Compound  Symmetry  Method  Remark  Result
KNd2AgS4  Cmcm  DFT-HSE06  4f levels left out  calculated smallest direct gap 2.22 eV; calculated E_g (with SOC) 2.08 eV
Sr3MgSe4 (strontium magnesium selenide)  P4/mmm  DFT-HSE06  -  calculated smallest direct gap 2.78 eV
LiSrN (lithium strontium nitride)  Pnma  DFT-HSE06  -  calculated smallest direct gap 1.66 eV; calculated E_g (with SOC) 1.63 eV
Lu2TiO5 (lutetium titanium oxide)  Ama2  DFT-HSE06  -  calculated smallest direct gap 4.95 eV; calculated E_g (with SOC) 4.88 eV
WMo2O6 (tungsten molybdenum oxide)  P42/mnm  DFT-HSE06  -  calculated smallest direct gap 0.51 eV
ErBiO3 (erbium bismuth oxide)  R3c  DFT-HSE06  4f levels left out  calculated smallest direct gap 4.41 eV
CuCrP2S6  P21/c  DFT-HSE06  -  calculated smallest direct gap 2.32 eV
RbSnTe3  P-1  DFT-HSE06  -  calculated smallest direct gap 1.38 eV